Task: estimate the r2SCAN meta-GGA result for an O atom (bonded to 4 In; 3.50 Å from the defect) at interstitial H (charge -1; as a hydroxyl; nearest metals In at 2.6 Å, In at 2.7 Å, In at 3.0 Å, In at 3.1 Å and In at 3.2 Å) in a-In₂O₃ (remark: not checked against measurements; a learned potential made the glass; it may ionize in a larger cell; metals trap two of the electrons, and in HSE06 such forms are almost never as stable as charge +1; includes a lasting rearrangement of the glass; without the cell's charged background, about 0.2 eV higher per unit of positive charge; with the core hole its sign may differ).
Answer: initial-state ΔBE(O 1s) vs. the O mean in the defect-free film 0.28 eV and initial-state O 1s core-level binding energy shift relative to the same atom in the defect-free structure -0.05 eV

Q: What does r2SCAN meta-GGA give for an O atom (bonded to 2 In, 1 Ga and 1 Zn; 2.76 Å from the defect) at an O vacancy holding two H (charge 0; as two H on metals; the missing O was bonded to 2 Ga and 1 Zn; nearest metals Ga at 1.9 Å, Zn at 2.1 Å, Ga at 2.5 Å, Ga at 3.1 Å and Zn at 3.4 Å) in amorphous InGaZnO4 (remark: not checked against measurements; a learned potential made the glass; with the core hole its sign may differ)?
A: The initial-state ΔBE(O 1s) vs. the O mean in the defect-free film is -0.08 eV and the initial-state O 1s core-level binding energy shift relative to the same atom in the defect-free structure is -0.09 eV.